DFT results

[DFT-r2SCAN] La3Sc2Ag3 [Immm]: mean atoms-in-molecules (AIM) charge on La = 1.07 e, mean atoms-in-molecules (AIM) charge on Sc = 0.66 e, mean atoms-in-molecules (AIM) charge on Ag = -1.51 e
[DFT-r2SCAN] Pd2Zn4GaAl [P-6m2]: mean atomic volume = 15.4 A^3/atom
[r2SCAN shifted to the HSE06 gap] monoclinic Ca2YPaN4 [P2/m]: long-wavelength index of refraction = 2.53, optical dielectric constant = 6.41, n(589 nm) = 2.76, optical birefringence (λ → ∞) = 0.153, optical birefringence at 589 nm = 0.193, absorption threshold for vertical transitions at α = 1 μm⁻¹ = 2.39 eV
[DFT-r2SCAN] K2OsF6 [P-3m1]: me* (DOS) = 18 mₑ, effective density of states for electrons at T = 300 K = 1.9e+21 cm^-3, energy offset of the next same-spin conduction band = 0.01 eV, m*_DOS,h = 24 mₑ, effective DOS Nv (T = 300 K) = 3e+21 cm^-3, VB1–VB2 splitting in the spin channel of the VBM = 0.57 eV
[DFT-r2SCAN] tetragonal Sc4NbGa3 [I4/mcm]: mean atomic volume = 19.3 A^3/atom
[DFT-r2SCAN] monoclinic La2CuAu2 [C2/m]: N_5d(EF) of La in states/(eV·La atom) = 1.18, N_4f(EF) of La in states/(eV·La atom) = 0.13, N_3d(EF) of Cu in states/(eV·Cu atom) = 0.065, N_5d(EF) of Au in states/(eV·Au atom) = 0.061
[DFT-r2SCAN] hexagonal Hf4In3 [P6/mmm]: lightness (L*) = 78, a* value = -4, CIELAB b* = 2, CIELAB chroma = 5
[DFT-r2SCAN] monoclinic Cd3GeSe2F6 [C2/m]: Ge–F nearest-neighbor distance = 1.81 Å, Cd–Se nearest-neighbor distance = 2.53 Å